Simulation summary

Within DFT (PBEsol), Hf2ZrTiN4 in No. 8 ((010)-plane biaxial strain: -3%) is found to have a computed E_gap of 0.00 eV.

Within r2SCAN meta-GGA, ordered Sc0.5In0.5N in No. 12 ((001)-plane biaxial strain: -1.5%) is found to have a computed E_gap of 1.88 eV.

PdSeS in No. 29 (ε_biax = +3% in the (010) plane, all other strains zero) was studied in rev-vdW-DF2, where its mean nearest-neighbour distance equals 2.325 Å, its shortest S–neighbor distance in the first coordination shell equals 2.290 Å and its d_max from S to its first coordination shell equals 2.404 Å.

Within PET-MAD-S 1.6 (machine-learned potential), ScZn4 in No. 139 is found to have a bulk modulus B of 79 GPa.

GdRu2Ge2 in No. 139 ((001)-plane biaxial strain: +0.5%) was studied in r²SCAN+rVV10, where its density of states within about 0.2 eV of the Fermi energy equals 0.490 states/eV per atom, its DOS spin polarization near EF equals -4.72 % and its maximum site-projected spin moment equals 6.832 μ_B.

ordered In1.5Ga0.5O3 in No. 148 (R-3-type order, 12% pairs of dissimilar atoms) was studied in DFT (PBEsol), where its cell volume per atom equals 12.0 Å³ per atom.

K2PbSiTe4 in C2/m (+1.5% biaxial strain in the (001) plane) was studied in MACE-MPA-0 (machine-learned potential), where its strain energy equals 2.146 meV atom⁻¹ and its average in-plane normal stress (+ tensile, − compressive) equals 0.644 GPa.

SrNi2Ge2 in No. 139 was studied in DFT (PBEsol), where its density of states within about 0.2 eV of the Fermi energy equals 0.647 states/eV per atom.

Within DFT-LDA, Nb2WGe6 in C222 is found to have a cell volume per atom of 15.2 Å³ per atom.

Within PBE+D3(BJ), Al4Te2SeS in No. 156 is found to have a cell volume per atom of 26.6 Å³ per atom.

MgSnN2 in No. 156 was studied in LAK (remark: doubtful: the gap is so narrow that the bands may be inverted), where its hole eff. mass (directional harmonic avg.) equals 0.318 m_0.

trirutile ZnTa2O6 was studied in PW91+U, where its CBM effective mass equals 0.93 m_0.